When Na2WO4 (Fddd) is calculated with r2SCAN, the shear modulus is 13 GPa and the Young's modulus is 35 GPa.
When RhBe3 (P63/mmc, #194) (no spin) is calculated with r2SCAN, the shear modulus is 45 GPa and the Young's modulus is 123 GPa.
We ran r2SCAN+rVV10 on RbBiMgPdO6 (P6322) and found that its shear modulus is 26 GPa and its Young's modulus is 68 GPa.
We ran r2SCAN on TlCa2AsTe4 (Cm, #8) and found that its shear modulus is 19.5 GPa and its Young's modulus is 48 GPa.